First-principles data

Calculations on a nitrogen dangling bond with three Ga neighbours plus an added F atom, near the interface of a HfO2 on GaN(0001) stack (1.2 Å into the GaN from its (000-1) nitrogen-face interface with HfO2 (interface 2)) with HISS (remark: one site in one model; the site was built around H, so may be tight; a lower structure may be missing; the passivant doesn't stay bonded at the defect; the defect moves or rebonds away from this site; not checked against measurements) yield an energy gain on capture of a free F atom (positive if bound) without change of the charge state -1 of 2.99 eV.
With r2SCAN, we obtain for a near-interface Si dangling bond (three N neighbours) with an extra F, Si3N4 on polar-face GaN (interface 2 between GaN (N face, (000-1)) and amorphous Si3N4, 1.0 Å into the Si3N4) (remark: one site in one model; the site was built around H, so may be tight; a lower structure may be missing; not checked against measurements) an energy gain on capture of a free F atom (positive if bound) without change of the charge state 0 of 6.78 eV, a F removal energy referenced to the free atom at EF = (Ec + Ev)/2 of GaN (positive if bound) of 5.59 eV and a F binding energy Eb (free-atom reference, positive if bound, EF at the GaN CBM) of 6.77 eV.
With HSE06, we obtain for an arsenic dangling bond with three Ga neighbours plus an added F atom, near the interface of a HfO2 on GaAs(110) stack (distance into GaAs from interface 1: 0.9 Å (upper (110) face of GaAs, HfO2 overlayer)) (remark: one site in one model; the site was built around H, so may be tight; a lower structure may be missing; the passivant doesn't stay bonded at the defect; the defect moves or rebonds away from this site; not checked against measurements) an energy gain on capture of a free F atom (positive if bound) without change of the charge state -1 of 3.87 eV, a binding energy relative to an isolated F atom (positive if bound) with the Fermi level at the valence band maximum of GaAs of 4.07 eV, a F removal energy referenced to the free atom at EF = (Ec + Ev)/2 of GaAs (positive if bound) of 4.69 eV and a F binding energy Eb (free-atom reference, positive if bound, EF at the GaAs CBM) of 5.32 eV.
Calculations on a normal Si–Si bond plus one extra F atom near the interface of SiO2 with Si0.5Ge0.5(001) pseudomorphically strained to Si (1.6 Å from interface 1 on the Si0.5Ge0.5 side) with r2SCAN (remark: one site in one model; its depth differs with its charge; not checked against measurements) yield a F removal energy referenced to the free atom at EF = (Ec + Ev)/2 of Si0.5Ge0.5 (positive if bound) of 4.00 eV and a F binding energy Eb (free-atom reference, positive if bound, EF at the Si0.5Ge0.5 CBM) of 4.21 eV.
With r2SCAN, we obtain for missing O atom with F added, near the boundary of amorphous ZrO2 on amorphous Al2O3 (in the amorphous ZrO2, 1.8 Å away from interface 1) (remark: one site in one model; a lower structure may be missing; not checked against measurements) an E_bind of F (isolated-atom reference, positive = stable against loss of the atom), EF at the amorphous ZrO2 VBM of 2.90 eV and a binding energy with respect to atomic F (positive = exothermic binding) at EF = EV + Eg/2 of amorphous ZrO2 of 4.90 eV.
Calculations on an S vacancy with added F near the interface of h-BN on monolayer MoS2 (1.5 Å into the monolayer MoS2 from interface 1) with HISS (remark: one site in one model; the defect moves or rebonds away from this site; includes a wider rearrangement of the stack; not checked against measurements) yield an energy gain on capture of a free F atom (positive if bound) without change of the charge state +1 of 5.43 eV, an energy gain on capture of a free F atom (positive if bound) without change of the charge state 0 of 4.43 eV, an Eb relative to an isolated F atom (positive if bound), EF at the valence-band maximum of monolayer MoS2 of 5.43 eV and an E_bind (free F atom reference, >0 = bound), EF at midgap of single-layer MoS2 of 4.47 eV.
Calculations on missing O atom with F added, near the boundary of amorphous La2O3 on amorphous SiO2 (in the amorphous La2O3, 3.1 Å away from interface 1) with HSE06 (remark: one site in one model; a lower electronic state wasn't relaxed; not checked against measurements) yield an energy gain on capture of a free F atom (positive if bound) without change of the charge state -1 of 6.95 eV and a binding energy of F relative to a free F atom (positive if bound), Fermi level at the CBM of amorphous La2O3 of 6.95 eV.
Calculations on a Ge dangling bond (backed by three Ge) with added F near the interface of GeO2 on Ge(001) (model 2) (0.0 Å into the Ge from interface 2) with HSE06 (remark: one site in one model; the site was built around H, so may be tight; a lower structure may be missing; not checked against measurements) yield an energy gain on capture of a free F atom (positive if bound) without change of the charge state 0 of 4.27 eV, an energy required to remove F as a free atom with EF at the top of the Ge valence band of 4.27 eV, a BE relative to gas-phase atomic F (EF = (EC + EV)/2 of Ge, positive = favorable binding) of 3.95 eV and an energy gained on binding a free fluorine atom when the Fermi level lies at the conduction band minimum of germanium of 3.62 eV.
Calculations on an N vacancy with added F near the interface of SiO2 on GaN(1-100) (0.5 Å into the GaN from interface 1) with r2SCAN (remark: one site in one model; includes a wider rearrangement of the stack; not checked against measurements) yield an energy gain on capture of a free F atom (positive if bound) without change of the charge state +2 of 4.67 eV, an energy gain on capture of a free F atom (positive if bound) without change of the charge state +1 of 4.21 eV and a F removal energy referenced to the free atom at EF = (Ec + Ev)/2 of GaN (positive if bound) of 4.32 eV.
Calculations on an O dangling bond (backed by one Si) with added F near the interface of SiO2 on Si(001) (in the amorphous SiO2, 4.0 Å away from interface 1) with r2SCAN (remark: one site in one model; the site was built around H, so may be tight; a lower structure may be missing; the passivant doesn't stay bonded at the defect; the defect moves or rebonds away from this site; not checked against measurements) yield an energy gain on capture of a free F atom (positive if bound) without change of the charge state -1 of 2.11 eV, an energy required to remove F as a free atom with EF at the top of the Si valence band of 2.11 eV, a BE relative to gas-phase atomic F (EF = (EC + EV)/2 of Si, positive = favorable binding) of 2.23 eV and an energy gained on binding a free fluorine atom when the Fermi level lies at the conduction band minimum of silicon of 2.60 eV.
Calculations on an F-decorated As vacancy near the Al2O3 interface on the In-terminated InAs(001) surface (interface 1 (cation-terminated upper (001) face of InAs under Al2O3), 2.0 Å into InAs) with r2SCAN (remark: one site in one model; a nearby site is lower; a lower state of another sort isn't counted; includes a wider rearrangement of the stack; the defect moves or rebonds away from this site; its depth differs with its charge; not checked against measurements) yield an energy gain on capture of a free F atom (positive if bound) without change of the charge state +1 of 3.93 eV, a binding energy relative to an isolated F atom (positive if bound) with the Fermi level at the valence band maximum of InAs of 4.46 eV, a F removal energy referenced to the free atom at EF = (Ec + Ev)/2 of InAs (positive if bound) of 4.46 eV and a F binding energy Eb (free-atom reference, positive if bound, EF at the InAs CBM) of 4.46 eV.
With HISS, we obtain for V_O + F near the interface of m-HfO2(001) on amorphous SiO2 (distance to interface 2 = 0.8 Å, in m-HfO2) (remark: one site in one model; includes a wider rearrangement of the stack; not checked against measurements) an energy gain on capture of a free F atom (positive if bound) without change of the charge state -1 of 6.61 eV and a binding energy (positive if bound) relative to a free F atom (Fermi level at the CBM of monoclinic HfO2) of 6.61 eV.